At the DFT (PBEsol) level, Ag1 Cu1 Ga2 V4 in Pm shows a density of states within about 0.2 eV of the Fermi level of 0.658 states/eV per atom. At the OFR2 level, Bi1 Co1 Sb1 Y6 in P-6 ((10-10) in-plane biaxial strain of +3%, no out-of-plane cell relaxation) (remark: doubtful: the average over energy may be far from the value at the Fermi level itself, and can even change the other way) shows a density of states within about 0.2 eV of the Fermi level of 1.306 states/eV per atom.